Calculated properties

Compound  Space group  System  Method  E_vac − E_CBM [eV]
In4GaN5  Imm2  (100) surface, 6.9 Å film  SOGGA  4.49